Simulation summary

crystal & space group & case & functional & result \\
\hline
SnGeSi2O8 & Cmmm & neutral Ge-on-Si antisite, 24-atom cell, from the pure elements & MACE-MPA-0+D3(BJ) (machine-learned potential) & formation energy 2.82 eV \\
BiSb$_{3}$Te$_{6}$ & Pm & - & PBE+D3(BJ) & formation energy -0.15 eV per atom \\
tetragonal diiron arsenide & - & neutral arsenic vacancy defect, 24-atom simulation cell, As-rich chemical potentials & PBE & formation energy 2.05 eV \\
CaMgO4 & P21/c & - & r2SCAN & formation energy -1.96 eV per atom \\